DFT results

Within r²SCAN+rVV10, the reaction CoCp(CO)2 → Co(CO)2* + C5H5* (CoCp(CO)2 = dicarbonyl(cyclopentadienyl)cobalt) on bare Co(0001) (0.84 nm² cell) (remark: a structure isn't fully relaxed; an unconfirmed saddle; other bonds change too) is found to have a smallest of the 5 scissile cobalt–carbon bond distances at the transition state of 2.87 Å, a longest cobalt–carbon distance in the transition state among the 5 such bonds broken in the reaction of 4.87 Å and a minimum possible magnitude of the transition state's imaginary frequency of 25 cm^-1.